- amorphous InGaZnO4, In atom (bonded to 5 O; 3.03 Å from the defect) at interstitial H (charge -1; as H on metal; nearest metals Zn at 1.7 Å, Ga at 1.9 Å, In at 3.0 Å, In at 3.3 Å and Zn at 3.4 Å): r2SCAN (remark: not checked against measurements; a learned potential made the glass; usually not the lowest form at this charge; without the cell's charged background, about 0.2 eV higher per unit of positive charge; with the core hole its sign may differ) initial-state chemical shift of the In 1s binding energy from its mean in the defect-free film 0.24 eV, initial-state contribution to the In 1s binding energy shift, referenced to the same atom with no defect present -0.07 eV